Simulation summary

Si (Fd-3m), C on Si's site at the extrinsic stacking fault on (111), charge 0, relative to its site in the bulk | r2SCAN (VASP) (remark: not checked against measurements) | E_seg (cubic stacking, 1.2 Å from the fault midplane): 0.024 eV | relative energy of the site with local hexagonal stacking at a distance of 2.0 Å from the middle of the fault: 0.052 eV | relative energy of the site with local hexagonal stacking at a distance of 4.3 Å from the middle of the fault: 0.057 eV | E_seg (cubic stacking, 5.1 Å from the fault midplane): 0.004 eV | E_seg (cubic stacking, 13.8 Å from the fault midplane): 0.000 eV
CSi (P63mc), In substituting for Si at the (0001) triple Shockley-type stacking fault, (5,3) in Zhdanov notation,, 4H, Zhdanov symbol read toward the Si-face, q = -1, referenced to its hexagonal site in bulk on the low-energy side of the polar stacking fault | r2SCAN (VASP) (remark: not checked against measurements; uncertain by about 0.01 eV from the potential step across the fault) | site energy at 0.9 Å from the fault center toward the anion face (cubic stacking): 0.144 eV | segregation energy in a hexagonally stacked layer 1.6 Å from the fault centre towards the cation face: 0.059 eV | site energy at 3.5 Å from the fault center toward the anion face (cubic stacking): 0.215 eV | site energy at 4.1 Å from the fault center toward the cation face (cubic stacking): 0.102 eV | site energy at 13.5 Å from the fault center toward the anion face (cubic stacking): 0.286 eV
Ge (Fd-3m), N substituting for Ge at an extrinsic stacking fault (ESF) on (111), q = 0, incl. its charge carrier as under heavy doping, this site minus the bulk site | HSE06 on r2SCAN geometries (VASP) (remark: not checked against measurements; the cell has little or no gap) | E_seg (cubic stacking, 1.2 Å from the fault midplane): -0.039 eV | relative energy of the site with local hexagonal stacking at a distance of 2.0 Å from the middle of the fault: -0.021 eV | E_seg (cubic stacking, 5.3 Å from the fault midplane): -0.050 eV
AsGa (F-43m), Sb_As at the (110) APB, laterally shifted from the ideal geometry, q = 0, referenced to the corresponding bulk site | HSE06 on r2SCAN geometries (VASP) (remark: not checked against measurements; the reference site may not be converged) | segregation energy at a site with 1 arsenic and 3 gallium neighbours, 1.1 Å from the fault centre: -0.200 eV | E_site at d = 3.0 Å from the fault center (next to 4 Ga): 0.044 eV
GaP (F-43m), Ge on P's site at the antiphase boundary on (110), after sliding sideways from the ideal structure, charge -1, relative to its site in the bulk | r2SCAN (VASP) (remark: not checked against measurements; the reference site may not be converged) | segregation energy at a site with 1 phosphorus and 3 gallium neighbours, 1.0 Å from the fault centre: -0.399 eV | E_site at d = 2.9 Å from the fault center (next to 4 Ga): 0.087 eV | E_site at d = 4.8 Å from the fault center (next to 4 Ga): -0.027 eV | E_site at d = 6.8 Å from the fault center (next to 4 Ga): 0.059 eV